{"compound": "MnGeAs2", "space_group": "I-42d", "method": "DFT (PBEsol)", "formation enthalpy [eV/atom]": 0.12}